compound & system & functional & remark & result \\
\hline
amorphous Si3N4 with 4.3 NH2 and 4.3 NH per nm² & reaction N-H* + Hf(MeCp)2Me(OMe) → N-Hf(MeCp)2(OMe)* + CH4 (Hf(MeCp)2Me(OMe) = methoxo(methyl)bis(methylcyclopentadienyl)hafnium) at a full inhibitor layer of acetylacetone (enol) (bound by Hacac + NH2* → C5H7O2* + NH3; 3.4 per nm²), less one molecule per cell,, 1.16 nm² cell, gas at 10 Pa & transition-state theory on ωB97M-V//r²SCAN+rVV10 & not checked against measurements; an unconfirmed saddle; its edge-sharing tetrahedra may be unusually reactive; one patch of a glass that a learned potential made; the separated products may be too high; the slab has a lower form; with estimated vibrations & lg(r$_{net}$ / s⁻¹) per site, competing pathways excluded, T = 150 °C -21.3; lg(r$_{net}$ / s⁻¹) per site, competing pathways excluded, T = 250 °C -18.1; lg(r$_{net}$ / s⁻¹) per site, competing pathways excluded, T = 350 °C -16.0 \\
amorphous SiO$_{2}$ with a methylated surface, used as a model of SiOCH, having 2.8 Si-CH$_{3}$ and 1.4 OH per square nanometer & reaction O-H* + Hf(MeCp)2Me(OMe) → O-Hf(MeCp)2Me* + MeOH (Hf(MeCp)2Me(OMe) = methoxo(methyl)bis(methylcyclopentadienyl)hafnium), 1.45 nm² cell, gas at 10 Pa & transition-state theory on ωB97M-V//r²SCAN+rVV10 & r2SCAN+rVV10 missed its lab check on sticking probabilities; one patch of a glass that a learned potential made; the slab may have a lower form & lg(r$_{net}$ / s⁻¹) per site, competing pathways excluded, T = 150 °C 2.5; lg(r$_{net}$ / s⁻¹) per site, competing pathways excluded, T = 250 °C 1.2; lg(r$_{net}$ / s⁻¹) per site, competing pathways excluded, T = 350 °C 0.3; lg(r$_{net}$ / s⁻¹) per site, competing pathways excluded, T = 450 °C -0.4 \\
Ru(0001) (clean surface) & reaction Ru(tmm)(CO)3 → C7H5O3Ru* + H* (by C-H scission; Ru(tmm)(CO)3 = tricarbonyl(trimethylenemethane)ruthenium) at a full inhibitor layer of methanesulfonic acid (bound by MeSO3H → CH3SO3* + ½ H2; 5.7 per nm²), less one molecule per cell,, 1.57 nm² cell, gas at 10 Pa & transition-state theory on rev-vdW-DF2//r²SCAN+rVV10 & not checked against measurements; assumes that the H is carried off; the inhibitors move aside, over an unknown barrier; with estimated vibrations & lg(r$_{net}$ / s⁻¹) per site, competing pathways excluded, T = 150 °C -23.6; lg(r$_{net}$ / s⁻¹) per site, competing pathways excluded, T = 250 °C -19.3; lg(r$_{net}$ / s⁻¹) per site, competing pathways excluded, T = 350 °C -16.4 \\
amorphous Al$_{2}$O$_{3}$ surface with an OH density of 7.2 nm⁻² & reaction [C8H17S]* + Mo(CO)6 → [C8H17S]Mo(CO)5* + CO at a full inhibitor layer of 1-octanethiol (bound by OctSH + OH* → C8H17S* + H2O; 4.5 per nm²), 1.11 nm² cell, gas at 10 Pa & transition-state theory on HSE06-D3(BJ)//r²SCAN+rVV10 & not checked against measurements; a higher saddle may lie on the way; an unconfirmed saddle; one patch of a glass that a learned potential made; the separated products may be too high; the slab has a lower form; with estimated vibrations & lg(r$_{net}$ / s⁻¹) per site, competing pathways excluded, T = 150 °C -27.4; lg(r$_{net}$ / s⁻¹) per site, competing pathways excluded, T = 250 °C -22.2; lg(r$_{net}$ / s⁻¹) per site, competing pathways excluded, T = 350 °C -18.7 \\
clean (100) surface of TiN & reaction Mo(cht)(CO)3 → MoC10H8O3* (in which its C bonds to the surface's N; Mo(cht)(CO)3 = tricarbonyl(cycloheptatriene)molybdenum), 1.16 nm² cell, gas at 10 Pa & transition-state theory on rev-vdW-DF2//r²SCAN+rVV10 & this method missed its lab check on sticking probabilities; the adsorbed molecule has a nearly broken bond; the product can fall back, so it assumes a further step that takes 1 s; with estimated vibrations & lg(r$_{net}$ / s⁻¹) per site, competing pathways excluded, T = 150 °C -7.4; lg(r$_{net}$ / s⁻¹) per site, competing pathways excluded, T = 250 °C -5.9; lg(r$_{net}$ / s⁻¹) per site, competing pathways excluded, T = 350 °C -5.6; lg(r$_{net}$ / s⁻¹) per site, competing pathways excluded, T = 450 °C -6.8 \\
W(110) (clean surface) & reaction [C2H3O2]* + HfCp2Me2 → Me* + [C2H3O2]Hf(C5H5)2Me* (HfCp2Me2 = bis(cyclopentadienyl)dimethylhafnium) at a full inhibitor layer of acetic acid (bound by AcOH → C2H3O2* + ½ H2; 7.4 per nm²), less one molecule per cell,, 1.48 nm² cell, gas at 10 Pa & transition-state theory on optB88-vdW//r²SCAN+rVV10 & not checked against measurements; from a constrained structure, not a true saddle; the final products' energy is unknown; with estimated vibrations & lg(r$_{net}$ / s⁻¹) per site, competing pathways excluded, T = 150 °C -42.9; lg(r$_{net}$ / s⁻¹) per site, competing pathways excluded, T = 250 °C -35.5; lg(r$_{net}$ / s⁻¹) per site, competing pathways excluded, T = 350 °C -30.4 \\
amorphous HfO$_{2}$ surface with an OH density of 6.7 nm⁻² & reaction Ti(NMe2)4 → Ti(NMe2)3* + NMe2* (Ti(NMe2)4 = tetrakis(dimethylamido)titanium), 1.19 nm² cell, gas at 10 Pa & transition-state theory on rev-vdW-DF2//r²SCAN+rVV10 & this method missed its lab check on sticking probabilities; a lower path may exist; includes a rearrangement of the surface; one patch of a glass that a learned potential made; the product can fall back, so it assumes a further step that takes 1 s; with estimated vibrations & lg(r$_{net}$ / s⁻¹) per site, competing pathways excluded, T = 150 °C -15.8; lg(r$_{net}$ / s⁻¹) per site, competing pathways excluded, T = 250 °C -16.4; lg(r$_{net}$ / s⁻¹) per site, competing pathways excluded, T = 350 °C -16.8; lg(r$_{net}$ / s⁻¹) per site, competing pathways excluded, T = 450 °C -17.1 \\
Co native oxide surface model: wurtzite CoO(0001), 5.7 OH/nm², all bridging & reaction O-H* + Ru(EtCp)2 → O-Ru(EtCp)* + EtCpH (Ru(EtCp)2 = bis(ethylcyclopentadienyl)ruthenium) at a full inhibitor layer of acetic acid (bound by AcOH + OH* → C2H3O2* + H2O; 5.7 per nm²), less one molecule per cell,, 1.40 nm² cell, gas at 10 Pa & transition-state theory on rev-vdW-DF2//r²SCAN+rVV10 & not checked against measurements; from a constrained structure, not a true saddle; this method nearly closes the oxide's gap; with estimated vibrations & lg(r$_{net}$ / s⁻¹) per site, competing pathways excluded, T = 150 °C -33.8; lg(r$_{net}$ / s⁻¹) per site, competing pathways excluded, T = 250 °C -27.5; lg(r$_{net}$ / s⁻¹) per site, competing pathways excluded, T = 350 °C -23.2 \\
a-Ta2O5 slab with 4.7 OH per nm² following Mo(CO)6 → Mo(CO)5(ads) + CO(g) & reaction Mo(CO)5* + H2 → Mo(CO)5(H2) (which leaves the surface), 1.27 nm² cell, gas at 10 Pa & transition-state theory on optB88-vdW//r²SCAN+rVV10 & not checked against measurements; one patch of a glass that a learned potential made; the slab has a lower form & lg(r$_{net}$ / s⁻¹) per site, competing pathways excluded, T = 150 °C -2.9; lg(r$_{net}$ / s⁻¹) per site, competing pathways excluded, T = 250 °C -1.3; lg(r$_{net}$ / s⁻¹) per site, competing pathways excluded, T = 350 °C -0.2; lg(r$_{net}$ / s⁻¹) per site, competing pathways excluded, T = 450 °C 0.5 \\
H-passivated Si(100)-2×1 with each dimer atom bonded to one H & reaction MoCp2H2 → MoH(C5H5)2* + H* (opening one of the surface's Si-Si bonds; MoCp2H2 = bis(cyclopentadienyl)dihydridomolybdenum), 1.18 nm² cell, gas at 10 Pa & transition-state theory on r²SCAN+rVV10 & this method missed its lab check on sticking probabilities; the product can fall back, so it assumes a further step that takes 1 s & lg(r$_{net}$ / s⁻¹) per site, competing pathways excluded, T = 150 °C -13.5; lg(r$_{net}$ / s⁻¹) per site, competing pathways excluded, T = 250 °C -11.2; lg(r$_{net}$ / s⁻¹) per site, competing pathways excluded, T = 350 °C -10.8; lg(r$_{net}$ / s⁻¹) per site, competing pathways excluded, T = 450 °C -11.1 \\
Mo(110) (clean surface) & reaction Mo(NtBu)2(NMe2)2 → Mo(NtBu)2(NMe2)* + NMe2* (Mo(NtBu)2(NMe2)2 = bis(tert-butylimido)bis(dimethylamido)molybdenum) at a full inhibitor layer of acetylacetone (enol) (bound by Hacac → C5H7O2* + ½ H2; 3.3 per nm²), 1.54 nm² cell, gas at 10 Pa & transition-state theory on r²SCAN+rVV10 & not checked against measurements; from a constrained structure, not a true saddle; the final products' energy is unknown; with estimated vibrations & lg(r$_{net}$ / s⁻¹) per site, competing pathways excluded, T = 150 °C -61.4; lg(r$_{net}$ / s⁻¹) per site, competing pathways excluded, T = 250 °C -51.1; lg(r$_{net}$ / s⁻¹) per site, competing pathways excluded, T = 350 °C -44.1 \\